First-principles data

Calculations on silicon-site phosphorus complexed with a silicon vacancy in fluorite-type CoSi2 (at the energy minimum of the migration path) with DFT-PBEsol (remark: not checked against measurements) yield a P_min, lowest principal value of the elastic dipole tensor Pij (P > 0 for expansion) of -8.8 eV, an intermediate eigenvalue of the elastic dipole tensor (positive for lattice expansion) of -8.0 eV and a largest principal value of the elastic dipole tensor (positive for lattice expansion) of -7.4 eV.
Calculations on interstitial Na in rutile SnO2 [P42/mnm] (in the lowest form on its migration path) with DFT-PBEsol (remark: not checked against measurements) yield a minimum eigenvalue of the elastic dipole tensor P(q = +1), electron chemical potential at the VBM (positive for a defect that expands the host) of 4.0 eV, a middle of the three eigenvalues of the elastic dipole P, charge state q = +1, Fermi level pinned at the VBM, P > 0 for expansion of 8.1 eV and a P_max(q = +1, EF = E_VBM), largest eigenvalue of the elastic dipole tensor (positive = expansion) of 13.8 eV.
Calculations on nitrogen-site arsenic complexed with gallium-site boron in GaN (charge-state-specific ground-state geometry) with DFT-HSE06 (remark: not checked against measurements) yield a minimum eigenvalue of the elastic dipole tensor P(q = +2), electron chemical potential at the VBM (positive for a defect that expands the host) of 2.2 eV, a middle of the three eigenvalues of the elastic dipole P, charge state q = +2, Fermi level pinned at the VBM, P > 0 for expansion of 9.1 eV and a P_max(q = +2, EF = E_VBM), largest eigenvalue of the elastic dipole tensor (positive = expansion) of 19.1 eV.
Calculations on N on Ge's site next to interstitial H in diamond-cubic Ge [Fd-3m] (in its lowest form at each charge) with DFT-r2SCAN (remark: unreliable, as a carrier is only weakly bound) yield a minimum eigenvalue of the elastic dipole tensor P(q = -1), electron chemical potential at the VBM (positive for a defect that expands the host) of -5.4 eV, a middle of the three eigenvalues of the elastic dipole P, charge state q = -1, Fermi level pinned at the VBM, P > 0 for expansion of -5.4 eV and a P_max(q = -1, EF = E_VBM), largest eigenvalue of the elastic dipole tensor (positive = expansion) of 4.2 eV.
Calculations on Al on In's site next to interstitial H in bixbyite In2O3 [Ia-3] (in its lowest form at each charge) with DFT-HSE06 (remark: not checked against measurements) yield a minimum eigenvalue of the elastic dipole tensor P(q = +1), electron chemical potential at the VBM (positive for a defect that expands the host) of -10.5 eV, a middle of the three eigenvalues of the elastic dipole P, charge state q = +1, Fermi level pinned at the VBM, P > 0 for expansion of -8.9 eV and a P_max(q = +1, EF = E_VBM), largest eigenvalue of the elastic dipole tensor (positive = expansion) of -6.4 eV.
With DD-r2SCAN, we obtain for oxygen-site fluorine complexed with an aluminum vacancy in theta-Al2O3 (charge-state-specific ground-state geometry) (remark: the supercell may bias an open shell's anisotropy; not checked against measurements) a P_min (q = 0), lowest principal value of the elastic dipole tensor Pij (P > 0 for expansion) of -11.5 eV, a second-largest principal component of the elastic dipole tensor for charge state 0 (positive if the defect expands the lattice) of 1.0 eV and a largest principal value of the elastic dipole tensor in charge state 0 (positive for lattice expansion) of 3.9 eV.
Calculations on As on Si's site next to Zn on Si's site in diamond cubic Si [Fd-3m] (in its lowest form at each charge) with DFT-r2SCAN yield a minimum eigenvalue of the elastic dipole tensor P(q = -1), electron chemical potential at the VBM (positive for a defect that expands the host) of 1.7 eV, a middle of the three eigenvalues of the elastic dipole P, charge state q = -1, Fermi level pinned at the VBM, P > 0 for expansion of 2.0 eV and a P_max(q = -1, EF = E_VBM), largest eigenvalue of the elastic dipole tensor (positive = expansion) of 2.0 eV.
With DFT-r2SCAN, we obtain for a nitrogen interstitial defect in InGaZnO4 [P2/m, no. 10] (ordered cation distribution, stable (not metastable) configuration for each charge state) (remark: the supercell may bias an open shell's anisotropy; not checked against measurements) a minimum eigenvalue of the elastic dipole tensor P(q = +2), electron chemical potential at the VBM (positive for a defect that expands the host) of 7.6 eV, a middle of the three eigenvalues of the elastic dipole P, charge state q = +2, Fermi level pinned at the VBM, P > 0 for expansion of 18.7 eV and a P_max(q = +2, EF = E_VBM), largest eigenvalue of the elastic dipole tensor (positive = expansion) of 27.1 eV.
With DD-r2SCAN, we obtain for a vacancy of O next to a vacancy of Zn in wurtzite ZnO [P63mc] (in its lowest form at each charge) (remark: not checked against measurements) a minimum eigenvalue of the elastic dipole tensor P(q = +2), electron chemical potential at the VBM (positive for a defect that expands the host) of 12.3 eV, a middle of the three eigenvalues of the elastic dipole P, charge state q = +2, Fermi level pinned at the VBM, P > 0 for expansion of 16.3 eV and a P_max(q = +2, EF = E_VBM), largest eigenvalue of the elastic dipole tensor (positive = expansion) of 17.2 eV.
Calculations on zirconium-site aluminum complexed with oxygen-site nitrogen in ordered Hf0.5Zr0.5O2 [Pc, no. 7] (ordered phase of the alloy, minimum-energy defect configuration at each q) with DFT-r2SCAN (remark: the supercell may bias an open shell's anisotropy; not checked against measurements) yield a minimum eigenvalue of the elastic dipole tensor P(q = +3), electron chemical potential at the VBM (positive for a defect that expands the host) of -2.5 eV, a middle of the three eigenvalues of the elastic dipole P, charge state q = +3, Fermi level pinned at the VBM, P > 0 for expansion of 1.2 eV and a P_max(q = +3, EF = E_VBM), largest eigenvalue of the elastic dipole tensor (positive = expansion) of 6.9 eV.
Calculations on a nitrogen-on-oxygen antisite in Si2N2O [Cmc2_1, no. 36] (charge-state-specific ground-state geometry) with DFT-HSE06 (remark: the supercell may bias an open shell's anisotropy; not checked against measurements) yield a P_min (q = 0), lowest principal value of the elastic dipole tensor Pij (P > 0 for expansion) of 1.2 eV, a second-largest principal component of the elastic dipole tensor for charge state 0 (positive if the defect expands the lattice) of 2.9 eV and a largest principal value of the elastic dipole tensor in charge state 0 (positive for lattice expansion) of 4.1 eV.
Calculations on Co on Si's site in 4H-SiC [P63mc] (in its lowest form at each charge) with DD-r2SCAN (remark: the spin is unsure; not checked against measurements) yield a minimum eigenvalue of the elastic dipole tensor P(q = -1), electron chemical potential at the VBM (positive for a defect that expands the host) of 3.0 eV, a middle of the three eigenvalues of the elastic dipole P, charge state q = -1, Fermi level pinned at the VBM, P > 0 for expansion of 5.1 eV and a P_max(q = -1, EF = E_VBM), largest eigenvalue of the elastic dipole tensor (positive = expansion) of 8.8 eV.
Calculations on hafnium-site titanium complexed with a hafnium vacancy in HfO2 [Pca2_1, no. 29] (at the energy minimum of the migration path) with DFT-PBEsol (remark: a rival form or path lies close; not checked against measurements) yield a minimum eigenvalue of the elastic dipole tensor P(q = -4), electron chemical potential at the VBM (positive for a defect that expands the host) of 4.9 eV, a middle of the three eigenvalues of the elastic dipole P, charge state q = -4, Fermi level pinned at the VBM, P > 0 for expansion of 11.8 eV and a P_max(q = -4, EF = E_VBM), largest eigenvalue of the elastic dipole tensor (positive = expansion) of 15.3 eV.
With DD-r2SCAN, we obtain for N on O's site next to Si on Ga's site in β-Ga2O3 [C2/m] (in its lowest form at each charge) (remark: not checked against measurements) a P_min (q = 0), lowest principal value of the elastic dipole tensor Pij (P > 0 for expansion) of -6.2 eV, a second-largest principal component of the elastic dipole tensor for charge state 0 (positive if the defect expands the lattice) of -5.3 eV and a largest principal value of the elastic dipole tensor in charge state 0 (positive for lattice expansion) of -1.1 eV.
Calculations on zirconium-site cadmium in baddeleyite (ZrO2) (charge-state-specific ground-state geometry) with DD-r2SCAN (remark: not checked against measurements) yield a P_min (q = 0), lowest principal value of the elastic dipole tensor Pij (P > 0 for expansion) of 3.2 eV, a second-largest principal component of the elastic dipole tensor for charge state 0 (positive if the defect expands the lattice) of 10.8 eV and a largest principal value of the elastic dipole tensor in charge state 0 (positive for lattice expansion) of 14.0 eV.
With DD-r2SCAN, we obtain for oxygen-site fluorine complexed with a hydrogen interstitial defect in bixbyite Sc2O3 (charge-state-specific ground-state geometry) (remark: the pair may not be bound; not checked against measurements) a minimum eigenvalue of the elastic dipole tensor P(q = +2), electron chemical potential at the VBM (positive for a defect that expands the host) of 3.0 eV, a middle of the three eigenvalues of the elastic dipole P, charge state q = +2, Fermi level pinned at the VBM, P > 0 for expansion of 4.8 eV and a P_max(q = +2, EF = E_VBM), largest eigenvalue of the elastic dipole tensor (positive = expansion) of 7.2 eV.
Calculations on a copper interstitial defect in zircon-type ZrSiO4 (at the energy minimum of the migration path) with DFT-r2SCAN (remark: not checked against measurements) yield a minimum eigenvalue of the elastic dipole tensor P(q = +1), electron chemical potential at the VBM (positive for a defect that expands the host) of 6.3 eV, a middle of the three eigenvalues of the elastic dipole P, charge state q = +1, Fermi level pinned at the VBM, P > 0 for expansion of 11.3 eV and a P_max(q = +1, EF = E_VBM), largest eigenvalue of the elastic dipole tensor (positive = expansion) of 13.0 eV.
Calculations on oxygen-site nitrogen complexed with a hydrogen interstitial defect in alpha-quartz SiO2 (charge-state-specific ground-state geometry) with DFT-HSE06 (remark: not checked against measurements) yield a P_min (q = 0), lowest principal value of the elastic dipole tensor Pij (P > 0 for expansion) of -0.4 eV, a second-largest principal component of the elastic dipole tensor for charge state 0 (positive if the defect expands the lattice) of 0.3 eV and a largest principal value of the elastic dipole tensor in charge state 0 (positive for lattice expansion) of 3.6 eV.
Calculations on a silver interstitial defect in β-Si3N4 [P6_3/m, no. 176] (charge-state-specific ground-state geometry) with DD-r2SCAN (remark: not checked against measurements) yield a minimum eigenvalue of the elastic dipole tensor P(q = +1), electron chemical potential at the VBM (positive for a defect that expands the host) of 1.2 eV, a middle of the three eigenvalues of the elastic dipole P, charge state q = +1, Fermi level pinned at the VBM, P > 0 for expansion of 9.3 eV and a P_max(q = +1, EF = E_VBM), largest eigenvalue of the elastic dipole tensor (positive = expansion) of 9.3 eV.
With DFT-PBEsol, we obtain for a chlorine interstitial defect in cubic diamond (C) (at the energy minimum of the migration path) (remark: the same calculation in r2SCAN missed its lab check) a minimum eigenvalue of the elastic dipole tensor P(q = -1), electron chemical potential at the VBM (positive for a defect that expands the host) of 16.8 eV, a middle of the three eigenvalues of the elastic dipole P, charge state q = -1, Fermi level pinned at the VBM, P > 0 for expansion of 67.6 eV and a P_max(q = -1, EF = E_VBM), largest eigenvalue of the elastic dipole tensor (positive = expansion) of 68.6 eV.
Calculations on oxygen-site carbon in hexagonal La2O3 [P-3m1, no. 164] (charge-state-specific ground-state geometry) with DFT-HSE06 (remark: the supercell may bias an open shell's anisotropy; not checked against measurements) yield a P_min (q = 0), lowest principal value of the elastic dipole tensor Pij (P > 0 for expansion) of 4.4 eV, a second-largest principal component of the elastic dipole tensor for charge state 0 (positive if the defect expands the lattice) of 5.2 eV and a largest principal value of the elastic dipole tensor in charge state 0 (positive for lattice expansion) of 7.8 eV.
Calculations on interstitial C in zinc-blende SiGe [F-43m] (an ordered alloy, in the lowest form on its migration path) with DFT-HSE06 (remark: not checked against measurements) yield a P_min (q = 0), lowest principal value of the elastic dipole tensor Pij (P > 0 for expansion) of -5.1 eV, a second-largest principal component of the elastic dipole tensor for charge state 0 (positive if the defect expands the lattice) of 4.9 eV and a largest principal value of the elastic dipole tensor in charge state 0 (positive for lattice expansion) of 15.0 eV.
Calculations on a palladium-vacancy complex in Ir (at the energy minimum of the migration path) with RPBE (remark: the same calculation in PBEsol missed its lab check) yield a P_min, lowest principal value of the elastic dipole tensor Pij (P > 0 for expansion) of -9.8 eV, an intermediate eigenvalue of the elastic dipole tensor (positive for lattice expansion) of -9.6 eV and a largest principal value of the elastic dipole tensor (positive for lattice expansion) of -9.0 eV.
With DFT-HSE06, we obtain for indium-site boron complexed with a hydrogen interstitial defect in InP (charge-state-specific ground-state geometry) a minimum eigenvalue of the elastic dipole tensor P(q = +1), electron chemical potential at the VBM (positive for a defect that expands the host) of -10.5 eV, a middle of the three eigenvalues of the elastic dipole P, charge state q = +1, Fermi level pinned at the VBM, P > 0 for expansion of -10.5 eV and a P_max(q = +1, EF = E_VBM), largest eigenvalue of the elastic dipole tensor (positive = expansion) of 0.3 eV.
Calculations on a hydrogen interstitial defect in quartz-type GeO2 (at the energy minimum of the migration path) with DFT-HSE06 (remark: a rival form or path lies close; not checked against measurements) yield a minimum eigenvalue of the elastic dipole tensor P(q = +1), electron chemical potential at the VBM (positive for a defect that expands the host) of -2.0 eV, a middle of the three eigenvalues of the elastic dipole P, charge state q = +1, Fermi level pinned at the VBM, P > 0 for expansion of 0.2 eV and a P_max(q = +1, EF = E_VBM), largest eigenvalue of the elastic dipole tensor (positive = expansion) of 1.7 eV.
Calculations on a carbon interstitial defect in GaP (at the energy minimum of the migration path) with DFT-PBEsol (remark: not checked against measurements) yield a P_min (q = 0), lowest principal value of the elastic dipole tensor Pij (P > 0 for expansion) of -4.5 eV, a second-largest principal component of the elastic dipole tensor for charge state 0 (positive if the defect expands the lattice) of 4.7 eV and a largest principal value of the elastic dipole tensor in charge state 0 (positive for lattice expansion) of 14.2 eV.
With DFT-PBEsol, we obtain for tantalum-site molybdenum in WC-type TaN (remark: not checked against measurements) a P_min, lowest principal value of the elastic dipole tensor Pij (P > 0 for expansion) of -5.2 eV, an intermediate eigenvalue of the elastic dipole tensor (positive for lattice expansion) of -3.3 eV and a largest principal value of the elastic dipole tensor (positive for lattice expansion) of -3.3 eV.
With DD-r2SCAN, we obtain for aluminum-site strontium in AlN (charge-state-specific ground-state geometry) (remark: not checked against measurements) a P_min (q = 0), lowest principal value of the elastic dipole tensor Pij (P > 0 for expansion) of 19.3 eV, a second-largest principal component of the elastic dipole tensor for charge state 0 (positive if the defect expands the lattice) of 22.5 eV and a largest principal value of the elastic dipole tensor in charge state 0 (positive for lattice expansion) of 25.3 eV.
With DFT-HSE06, we obtain for oxygen-site fluorine complexed with magnesium-site sodium in MgO (charge-state-specific ground-state geometry) (remark: not checked against measurements) a P_min (q = 0), lowest principal value of the elastic dipole tensor Pij (P > 0 for expansion) of 4.3 eV, a second-largest principal component of the elastic dipole tensor for charge state 0 (positive if the defect expands the lattice) of 6.7 eV and a largest principal value of the elastic dipole tensor in charge state 0 (positive for lattice expansion) of 6.7 eV.